DFT results

Compound, Space group, System, Functional, Remark, Result
gas-phase dissociation SiCl3(NEtMe) → SiCl3 + NEtMe, -, -, B2GP-PLYP-D3(BJ)//ωB97X-D3(BJ), not checked against measurements, 0 K bond dissociation energy 4.15 eV
H-free a-SiO_xC_y with 9 at.% C (cell composition Si42C10O64), -, "reaction Si-O + HF → Si-F + H-O of one molecule with one Si-O bond, attack at the Si of one SiO4 unit, 1.61 Å bond taken as typical, leaving O shared by 2 Si with a bridging angle of 122°", PBE0-D3(BJ) on r²SCAN+rVV10 geometries, the glass is a bond-switching model, theoretical HOMO–LUMO gap at Γ of the initial molecule-free cell 6.71 eV; theoretical Γ-point band gap of the supercell in the pre-reaction complex 6.71 eV
Pt2Si, I4/mmm, "(103) surface, outer planes as cut: Pt/Pt/Si/Pt at depths of 0.0/0.9/1.3/1.8 Å, axes: 4.0 × 4.0 × 6.0 Å", r²SCAN+rVV10//rev-vdW-DF2, not checked against measurements, E_surf (at mid-range chemical potentials) 2.23 J m⁻²
amorphous InGaZnO4, -, "O atom (bonded to 2 In and 1 Ga; 2.88 Å from the defect) at an O vacancy holding one H (charge +1; as H on metal; the missing O was bonded to 1 In and 3 Zn; nearest metals Zn at 1.8 Å, Zn at 2.0 Å, In at 2.2 Å, Zn at 2.6 Å and Ga at 3.3 Å)", HSE06 on r²SCAN geometries, such values missed their lab check; a learned potential made the glass, oxygen-17 quadrupolar coupling C_Q 5.11 MHz